gallium zinc oxide (amorphous, 1 Ga per 1 Zn), O atom (neighbours Ga at 1.80 Å (which has 4 O), Zn at 1.88 Å (3 O), Zn at 1.93 Å (4 O); 2.96 Å from the defect) at an O vacancy holding one H (charge +1; as H on metal; the missing O was bonded to 2 Ga and 1 Zn; nearest metals Zn at 1.9 Å, Ga at 2.0 Å, Ga at 3.1 Å, Zn at 3.3 Å and Zn at 3.5 Å) by HSE06 ΔSCF on r²SCAN geometries (remark: not checked against measurements; a learned potential made the glass; without the cell's charged background, about 0.2 eV higher per unit of positive charge) => XPS chemical shift ΔE$_{b}$ of the O 1s level relative to its mean in the defect-free film 0.20 eV
a-InGaZnO (In:Ga:Zn = 5:1:3), O atom (neighbours Zn at 1.98 Å (which has 5 O), In at 2.13 Å (6 O), In at 2.20 Å (4 O), In at 2.23 Å (6 O); 3.9 Å from the defect) at an O vacancy holding one H (charge -1; as H on metal; the missing O was bonded to 4 In; nearest metals In at 1.8 Å, In at 1.9 Å, In at 2.1 Å, In at 2.8 Å and Ga at 3.7 Å) by r²SCAN ΔSCF (remark: not checked against measurements; a learned potential made the glass; it may ionize in a larger cell; metals trap two of the electrons, and in HSE06 such forms are almost never as stable as charge +1; without the cell's charged background, about 0.2 eV higher per unit of positive charge) => XPS chemical shift ΔE$_{b}$ of the O 1s level relative to its mean in the defect-free film -0.38 eV
amorphous Al2O3 on amorphous In3GaZn2O8, O atom (bonded to 1 H at 0.98 Å, 2 In at 2.11 to 2.26 Å and 1 Zn at 2.18 Å; bonded to the added H; 6.2 Å into the amorphous In3GaZn2O8 from the interface) at an O vacancy with added 2 H (charge +4; 6.8 Å into the amorphous In3GaZn2O8 from the interface) in a stack by r²SCAN ΔSCF on HSE06 geometries (remark: atoms' shifts narrowly missed their lab check; one small model of the interface; includes a wider rearrangement of the stack; an unsure alignment; the passivant doesn't stay bonded at the defect; the defect has rebonded away from its first site) => core-level shift (CLS) of O 1s from its mean binding energy inside the pristine (defect-free) amorphous In$_{3}$GaZn$_{2}$O$_{8}$ 2.30 eV
Ge(100)-(2×1), with one H on each dimer atom, O atom (in OH; bonded to H, and to Ge of the surface) of reacted atomic O (turned into OH (with H from the slab, on Ge)), coverage 0.78 per nm² by r²SCAN ΔSCF on r²SCAN+rVV10 geometries (remark: not checked against measurements; other products may be lower) => O 1s core-level shift with respect to O bound to 2 H atoms in gaseous H$_{2}$O -3.95 eV, O 1s CLS in the initial-state approximation, relative to O bonded to 2 H in an isolated H$_{2}$O molecule -0.05 eV, screening contribution to the O 1s binding energy shift with respect to O bound to 2 H atoms in gaseous H$_{2}$O -3.90 eV
Al2O3 on GaN(0001), O atom (bonded to 3 Al at 1.73 to 1.86 Å; 3.0 Å from the defect's centre; 2.9 Å into the amorphous Al2O3 from the interface at the Ga face (0001) of GaN) at an O vacancy with added H (charge +1; 0.7 Å into the amorphous Al2O3 from the interface at the Ga face (0001) of GaN) in a stack by HSE06 ΔSCF (remark: atoms' shifts narrowly missed their lab check; one small model of the interface; the glass has partly ordered) => O 1s core-level shift (CLS) referenced to the same atom in the defect-free cell 0.59 eV
a-In$_{2}$O$_{3}$, O atom (neighbours In at 2.13 Å (which has 6 O), In at 2.17 Å (6 O), In at 2.21 Å (5 O), In at 2.31 Å (6 O); 2.37 Å from the defect) at an O vacancy holding one H (charge +1; as H on metal; the missing O was bonded to 4 In; nearest metals In at 2.0 Å, In at 2.4 Å, In at 2.5 Å, In at 2.6 Å and In at 3.4 Å) by LAK ΔSCF on r²SCAN geometries (remark: not checked against measurements; a learned potential made the glass; without the cell's charged background, about 0.2 eV higher per unit of positive charge) => XPS chemical shift ΔE$_{b}$ of the O 1s level relative to its mean in the defect-free film 0.07 eV
a-InGaZnO (In:Ga:Zn = 1:2:1), hydroxyl's O at interstitial H (charge -1; with two electrons trapped on metals) by r²SCAN ΔSCF (remark: a learned potential made the glass; without the cell's charged background, about 0.2 eV higher per unit of positive charge; some sites may ionize in a larger cell; most sites include a lasting rearrangement of the glass; most sites are probably less stable than at charge +1) => mean O 1s core-level binding-energy shift over 33 sites (relative to the O mean in the defect-free film) 1.03 eV, O 1s core-level binding energy shift relative to the O average in the defect-free film (minimum over 33 sites) -0.06 eV, ΔBE(O 1s) relative to the O mean in the defect-free film (max of 33 sites) 2.12 eV, mean O 1s core-level binding-energy shift over the 4 sites bonded to 2 Ga (relative to the O mean in the defect-free film) 1.61 eV, ΔE$_{B}$(O 1s) averaged over the 5 sites with a first coordination shell of 1 Ga and 1 Zn, measured from the mean O value in the film without defects 0.99 eV, ΔE$_{B}$(O 1s) averaged over the 5 sites with a first coordination shell of 2 In and 1 Ga, measured from the mean O value in the film without defects 1.19 eV
monoclinic ZrO$_{2}$, La–Ge defect pair (La$_{Zr}$–Ge$_{Zr}$), charge -1, atom: O with 1 Ge at 1.83 Å, 1 Zr at 2.14 Å and 1 La at 2.34 Å, 1.8 Å from the defect by HSE06 ΔSCF on r²SCAN geometries (remark: such values missed their lab check) => O 1s binding energy shift with respect to the corresponding site in the pristine bulk -0.22 eV, O 1s core-level shift with respect to the site-averaged pristine bulk value -0.47 eV
hydroxylated monoclinic (-111) HfO$_{2}$ with surface densities of 2.3 × 10¹⁴ cm⁻² terminal OH, 2.3 × 10¹⁴ cm⁻² bridging OH and 2.3 × 10¹⁴ cm⁻² H$_{2}$O, O atom (bonded to Mo) of intact adsorbed MoO2Cl2, areal coverage of 0.76 per square nanometer by HSE06 ΔSCF on r²SCAN+rVV10 geometries (remark: not checked against measurements; a bond of the surface opens) => O 1s XPS chemical shift referenced to the O atom bonded to Mo in the free MoO$_{2}$Cl$_{2}$ molecule -2.35 eV
amorphous InGaZnO$_{4}$ with an amorphous SiO$_{2}$ overlayer (model #2), O atom (bonded to 1 H at 0.97 Å, 1 Ga at 1.99 Å, 1 Zn at 2.17 Å and 1 In at 2.20 Å; bonded to the added H; 3.2 Å into the amorphous InGaZnO4 from the interface) at Cu on Ga's site with added H (charge 0; spin moment 1 μB; 3.6 Å into the amorphous InGaZnO4 from the interface) in a stack by HSE06 ΔSCF (remark: atoms' shifts narrowly missed their lab check; one small model of the interface; the mean of any spin-split line; a lower structure may be missing) => O 1s core-level shift (CLS) referenced to the same atom in the defect-free cell 2.20 eV
gallium zinc oxide (amorphous, 5 Ga per 1 Zn), O atom (neighbours Ga at 1.83 Å (which has 4 O), Ga at 1.91 Å (4 O), Zn at 2.00 Å (5 O); 2.59 Å from the defect) at an O vacancy (charge 0; the missing O was bonded to 3 Ga; nearest metals Ga at 1.5 Å, Ga at 1.8 Å, Ga at 2.4 Å, Zn at 3.2 Å and Ga at 3.5 Å) by r²SCAN ΔSCF (remark: not checked against measurements; a learned potential made the glass) => XPS chemical shift ΔE$_{b}$ of the O 1s level relative to its mean in the defect-free film 0.27 eV
amorphous In-Ga oxide (In:Ga = 1:5), O atom (neighbours Ga at 1.77 Å (which has 4 O), Ga at 1.78 Å (4 O); 3.11 Å from the defect) at interstitial H (charge -1; as H on metal; nearest metals Ga at 1.5 Å, In at 2.5 Å, Ga at 2.8 Å, Ga at 2.9 Å and Ga at 3.2 Å) by LAK ΔSCF on r²SCAN geometries (remark: not checked against measurements; a learned potential made the glass; usually not the lowest form at this charge; without the cell's charged background, about 0.2 eV higher per unit of positive charge) => XPS chemical shift ΔE$_{b}$ of the O 1s level relative to its mean in the defect-free film -0.50 eV
a-InGaZnO (In:Ga:Zn = 3:2:1), O atom (neighbours Ga at 1.84 Å (which has 5 O), Ga at 1.87 Å (5 O), Zn at 1.94 Å (5 O); 2.4 Å from the defect) at interstitial H (charge -1; as H on metal; nearest metals In at 1.8 Å, Ga at 2.5 Å, Zn at 2.7 Å, In at 3.0 Å and Ga at 3.1 Å) by LAK ΔSCF on r²SCAN geometries (remark: not checked against measurements; a learned potential made the glass; usually not the lowest form at this charge; without the cell's charged background, about 0.2 eV higher per unit of positive charge) => XPS chemical shift ΔE$_{b}$ of the O 1s level relative to its mean in the defect-free film -0.50 eV
a-InGaZnO (In:Ga:Zn = 2:3:1), O atom (of a hydroxyl; neighbours Ga at 1.90 Å (which has 4 O), In at 2.25 Å (6 O), Zn at 2.25 Å (5 O); H at 0.970 Å; 0.97 Å from the defect) at an O vacancy holding two H (charge +2; as one H on metal and a hydroxyl; the missing O was bonded to 1 In, 2 Ga and 1 Zn; nearest metals Ga at 1.8 Å, Ga at 2.3 Å, In at 2.4 Å, Zn at 2.8 Å and Ga at 3.4 Å) by LAK ΔSCF on r²SCAN geometries (remark: a learned potential made the glass; without the cell's charged background, about 0.2 eV higher per unit of positive charge) => XPS chemical shift ΔE$_{b}$ of the O 1s level relative to its mean in the defect-free film 2.48 eV
a-ZrO$_{2}$/a-Al$_{2}$O$_{3}$ stack, O atom (bonded to 4 Zr at 2.15 to 2.68 Å; 5.1 Å from the defect's centre; 5.1 Å into the amorphous ZrO2 from the other interface) at an O vacancy (charge 0; 5.6 Å into the amorphous ZrO2 from the interface) in a stack by PBEsol ΔSCF on HSE06 geometries (remark: atoms' shifts narrowly missed their lab check; one small model of the interface) => core-level shift (CLS) of O 1s from its mean binding energy inside the pristine (defect-free) amorphous ZrO$_{2}$ -0.17 eV, initial-state O 1s CLS vs. the mean line of the defect-free a-ZrO$_{2}$ interior 0.05 eV, final-state term in ΔE$_{B}$(O 1s), taking the interior mean of the defect-free amorphous ZrO$_{2}$ as zero -0.22 eV
a-InGaZnO$_{4}$, O atom (of a hydroxyl; neighbours Zn at 2.03 Å (which has 4 O), Zn at 2.07 Å (5 O), In at 2.35 Å (6 O); H at 0.970 Å; 0.97 Å from the defect) at interstitial H (charge +1; as a hydroxyl; nearest metals In at 2.5 Å, Zn at 2.5 Å, Zn at 2.5 Å, Ga at 2.8 Å and Zn at 3.1 Å) by HSE06 ΔSCF on r²SCAN geometries (remark: a learned potential made the glass; without the cell's charged background, about 0.2 eV higher per unit of positive charge) => XPS chemical shift ΔE$_{b}$ of the O 1s level relative to its mean in the defect-free film 2.10 eV
amorphous In-Ga oxide (In:Ga = 2:1), O atom (of a hydroxyl; neighbours Ga at 1.90 Å (which has 5 O), In at 2.08 Å (5 O); H at 0.987 Å; 0.99 Å from the defect) at interstitial H (charge +1; as a hydroxyl; nearest metals Ga at 2.5 Å, In at 2.7 Å, In at 2.8 Å, Ga at 3.1 Å and In at 3.1 Å) by LAK ΔSCF on r²SCAN geometries (remark: a learned potential made the glass; includes a lasting rearrangement of the glass; without the cell's charged background, about 0.2 eV higher per unit of positive charge) => XPS chemical shift ΔE$_{b}$ of the O 1s level relative to its mean in the defect-free film 1.95 eV
gallium zinc oxide (amorphous, 1 Ga per 5 Zn), O atom (neighbours Ga at 1.91 Å (which has 3 O), Zn at 2.00 Å (4 O), Zn at 2.00 Å (4 O), Zn at 2.17 Å (4 O); 2.48 Å from the defect) at an O vacancy (charge 0; the missing O was bonded to 1 Ga and 3 Zn; nearest metals Ga at 1.4 Å, Zn at 1.7 Å, Zn at 2.0 Å, Zn at 2.3 Å and Zn at 3.4 Å) by r²SCAN ΔSCF (remark: not checked against measurements; a learned potential made the glass) => XPS chemical shift ΔE$_{b}$ of the O 1s level relative to its mean in the defect-free film 0.22 eV
gallium zinc oxide (amorphous, 2 Ga per 1 Zn), O atom (of a hydroxyl; neighbours Ga at 1.90 Å (which has 4 O), Ga at 1.93 Å (4 O); H at 1.000 Å; 1.0 Å from the defect) at interstitial H (charge +1; as a hydroxyl; nearest metals Ga at 2.4 Å, Zn at 2.5 Å, Ga at 2.5 Å, Ga at 2.6 Å and Zn at 3.3 Å) by r²SCAN ΔSCF (remark: a learned potential made the glass; without the cell's charged background, about 0.2 eV higher per unit of positive charge) => XPS chemical shift ΔE$_{b}$ of the O 1s level relative to its mean in the defect-free film 1.90 eV
a-InGaZnO (In:Ga:Zn = 5:1:6), O atom (of those within 4 Å) whose 1s level changes most at an O vacancy (charge +2) by r²SCAN ΔSCF (remark: not checked against measurements; a learned potential made the glass; without the cell's charged background, about 0.2 eV higher per unit of positive charge; some sites aren't minima in HSE06; some sites include a lasting rearrangement of the glass) => mean O 1s core-level binding-energy shift over 28 sites (relative to the O mean in the defect-free film) 0.41 eV, O 1s core-level binding energy shift relative to the O average in the defect-free film (minimum over 28 sites) -0.91 eV, ΔBE(O 1s) relative to the O mean in the defect-free film (max of 28 sites) 1.28 eV, ΔE$_{B}$(O 1s) averaged over the 3 sites with a first coordination shell of 2 In and 1 Zn, measured from the mean O value in the film without defects 0.13 eV, mean O 1s core-level binding-energy shift over the 3 sites bonded to 4 In (relative to the O mean in the defect-free film) 0.37 eV, ΔE$_{B}$(O 1s) relative to the O average in the defect-free film (mean of the 5 sites coordinated to 1 In, 1 Ga and 2 Zn) 0.66 eV
OH-terminated amorphous Al$_{2}$O$_{3}$ (7.2 OH nm⁻²), O atom (bonded to H and P; donating an H bond to O) of intact adsorbed BuPO3H2, areal coverage of 0.45 per square nanometer by HSE06 ΔSCF on r²SCAN+rVV10 geometries (remark: not checked against measurements; one small patch, and a learned potential made the glass; the surface is metastable, as it has a lower form) => core-level O 1s binding-energy shift (relative to O bonded to H and P in gaseous BuPO3H2) -1.48 eV